First-principles data

An In atom (bonded to 5 O; 3.98 Å from the defect) at interstitial H (charge -1; as a hydroxyl; nearest metals Zn at 2.5 Å, In at 2.5 Å, In at 2.7 Å, Zn at 2.7 Å and Zn at 2.8 Å) in InGaZnO4 quenched into the amorphous state at 270 K ps⁻¹ was studied in r²SCAN (remark: not checked against measurements; a learned potential made the glass; the structure isn't a minimum in HSE06; it may ionize in a larger cell; metals trap two of the electrons, and in HSE06 such forms are almost never as stable as charge +1; includes a lasting rearrangement of the glass; without the cell's charged background, about 0.2 eV higher per unit of positive charge; with the core hole its sign may differ), where its initial-state In 1s core-level shift (CLS) from the mean In binding energy in the defect-free film equals -0.22 eV and its In 1s BE shift (initial state only, same atom, defective minus pristine) equals -0.30 eV.